DFT results

We ran AM05 on MgNi6As4 (No. 187) (remark: doubtful: it includes the strain energy of another functional's geometry) and found that its formation enthalpy is -0.29 eV atom⁻¹. We ran PET-OMat-S (machine-learned potential) on PbSnZn2Se4 (No. 160) (remark: doubtful: it relaxed to a cell whose proportions differ from the given one's by over 8%) and found that its formation enthalpy is -0.44 eV atom⁻¹. When Cd3ZnO4 (No. 65) is calculated with PBEsol, the formation enthalpy is -1.11 eV atom⁻¹. We ran rVV10 on C16H10ZnN4O2 (No. 2) and found that its formation enthalpy is -0.17 eV atom⁻¹. We ran PBE+U on EuNi5AsP2 (Cmcm) and found that its formation enthalpy is -0.68 eV atom⁻¹. We ran r²SCAN+SOC on Ba2Pd4AuSb3 (P-4m2) and found that its formation enthalpy is -0.80 eV atom⁻¹. When Sn2PtSe6 (No. 12) is calculated with rSCAN (remark: doubtful: it includes the strain energy of another functional's geometry), the formation enthalpy is -0.45 eV atom⁻¹. We ran r²SCAN on Ti5Ni2Si2Ge2 (No. 156) and found that its formation enthalpy is -0.34 eV atom⁻¹. We ran PET-OMat-S+D3(BJ) (machine-learned potential) on MgCuAlTe3 (Cm) and found that its formation enthalpy is -0.41 eV atom⁻¹. We ran r²SCAN on Ag2AsPO6 (C2/m) and found that its formation enthalpy is -1.35 eV atom⁻¹. We ran MS0 on Ba2LiIn7 (No. 115) (remark: doubtful: it includes the strain energy of another functional's geometry) and found that its formation enthalpy is -0.49 eV atom⁻¹. When Hf4WSe8Te2 (No. 156) is calculated with TM (remark: doubtful: it includes the strain energy of another functional's geometry), the formation enthalpy is -1.01 eV atom⁻¹. We ran optB86b-vdW on Mg3Pd4Al2 (No. 164) (remark: doubtful: it includes the strain energy of another functional's geometry) and found that its formation enthalpy is -0.72 eV atom⁻¹. When Hf2NiRh (No. 123) is calculated with RPA@r²SCAN, the formation enthalpy is -0.61 eV atom⁻¹. We ran SCAN+rVV10 on Hf3TiC2S2 (No. 164) (remark: doubtful: it includes the strain energy of another functional's geometry) and found that its formation enthalpy is -1.52 eV atom⁻¹. When Sr2NiAu (No. 194) is calculated with PBEsol, the formation enthalpy is -0.32 eV atom⁻¹.